## SnGe₅ (Imm2, #44)
PET-OMAD-S (machine-learned potential) results
ΔH_f: 0.02 eV/atom

## ordered CeP₀.₅As₀.₅ (R-3m, #166)
MACE-MPA-0 (machine-learned potential) results
ΔH_f: -1.46 eV/atom

## W₂MoReS₈ (Pm, #6), two-dimensional crystal, layer count 1
PET-OMat-S (machine-learned potential) results
remark: doubtful: it includes the strain energy of another functional's geometry
ΔH_f: -0.74 eV/atom

## ZrSnTe₄ (C2/m, #12)
rVV10 results
ΔH_f: -0.44 eV/atom